Within PBE+D3(BJ), SnNCl (No. 156) (-1% uniaxial strain along [1-100]) is found to have an energy relative to the unstrained cell of 0.520 meV/atom and a uniaxial stress, positive in tension of -0.878 GPa.